Simulation summary

PbCdTe2 (P3m1), at 2 GPa / GGA-PBE / conduction-band effective mass: 0.30 m0